Simulation summary

formula & space group & system & functional & remark & result \\
\hline
Sr2CdH6 & P-3m1 & - & SevenNet-0 (machine-learned potential) & - & bulk modulus 42 GPa \\
cubic Ge$_7$C & No. 215 & +0.8% (111) biaxial strain & GFN1-xTB (tight binding) & - & volume 21.5 A^3/atom \\
orthorhombic Fe$_4$PtPdNi$_2$ intermetallic & No. 65 & under an applied pressure of 10 GPa & PBEsol & - & unit-cell parameter a 5.131 Å; unit cell dimension b 10.17 Å; c-axis lattice parameter 3.555 Å; calculated density 11.49 g cm⁻³; average nearest-neighbor distance ⟨d$_{NN}$⟩ 2.442 Å \\
triclinic C$_3$Cl$_6$ & No. 2 & - & rVV10 & doubtful & reciprocal of the direction-averaged inverse hole effective mass 3.853 m₀ \\
orthorhombic manganese tin silicide Mn$_5$Sn$_2$Si & No. 65 & - & HSE06 & doubtful: it includes the strain energy of another functional's geometry & ΔH$_f$ 0.59 eV atom⁻¹ \\
Pb4Hg2SeTe5 & Cm & - & PBEsol & doubtful: the gap is so narrow that the bands may be inverted & electron effective mass m* 0.17 m₀ \\
rhombohedral lead tin magnesium telluride Pb$_3$SnMgTe$_5$ & No. 160 & -2% [11$\bar{2}$0] uniaxial strain & r2SCAN & - & electron effective mass m* 0.17 m₀ \\
cubic Ce1 In1 Ni2 & Fm-3m & on the lattice of CeAu2In & PBEsol+SOC & - & DOS within ~0.2 eV of E$_F$ 2.018 states/eV per atom; maximum spin magnetic moment on a single atom 0.194 μB; maximum on-site orbital magnetic moment (absolute value) 0.189 μB \\
tetragonal ordered NaMgAs$_{0.5}$P$_{0.5}$ & No. 115 & fixed Na$_2$Cd$_2$AsP cell & r2SCAN & - & electron effective mass m* 0.15 m₀ \\
orthorhombic Co$_2$Sn$_3$Pb intermetallic & No. 42 & - & HSE12 & - & DOS within ~0.2 eV of E$_F$ 0.297 states/eV per atom \\
triclinic C$_8$H$_9$NSe & No. 2 & -0.75% (001) biaxial strain & r2SCAN+D3(BJ) & doubtful & reciprocal of the direction-averaged inverse hole effective mass 2.539 m₀ \\
monoclinic Cd$_6$S$_3$SeTe$_2$ & No. 8 & - & PBEsol & - & ΔH$_f$ -0.49 eV atom⁻¹ \\
VNi6Ge6 & P6/mmm & on the lattice of HfNi6Ge6 & PBEsol & - & calculated band-gap energy 0.00 eV \\
Sr2ZrPbO6 & C2/m & - & SevenNet-0 (machine-learned potential) & - & volume 14.9 A^3/atom \\
SrTl2MoWO8 & R3m & - & BLYP & - & electron effective mass m* 2.20 m₀ \\
hexagonal Nb$_4$Zn$_3$ intermetallic & No. 191 & - & HSE06 & - & bulk modulus 166 GPa \\
FePt4Zn & P4/mmm & - & r2SCAN & doubtful: it includes the strain energy of another functional's geometry & ΔH$_f$ -0.35 eV atom⁻¹ \\
tetragonal barium cadmium hydride Ba$_2$CdH$_6$ & No. 139 & - & TPSSh & - & calculated min. direct gap 3.436 eV \\
monoclinic Ta$_4$W$_5$ intermetallic & No. 12 & - & PET-OMat-S (machine-learned potential) & - & lowest zone-center optical phonon frequency (negative if imaginary) 110.2 cm^-1 \\
MgCdS2 & P3m1 & - & HSE06 & - & volume 24.1 A^3/atom \\
tetragonal Hf$_3$MnPd$_{12}$ intermetallic & No. 123 & +3% shear deformation between [001] and [110] & HSE06 & - & calculated band-gap energy 0.00 eV \\
trigonal Sc$_2$PdNi$_3$Al$_2$ intermetallic & No. 156 & - & PET-OMat-S (machine-learned potential) & without LO-TO splitting & ω$_{max}$(Γ) 333 cm^-1 \\
tetragonal TiOF$_2$ & No. 123 & - & PBEsol+DMFT & - & largest long-lived d-shell local moment in the paramagnetic state 0.000 μB; maximum instantaneous local moment of a d shell 1.092 μB \\
Pb4ZnSe4Te & P3m1 & - & PET-OMAD-S (machine-learned potential) & without LO-TO splitting & ω$_{max}$(Γ) 239 cm^-1 \\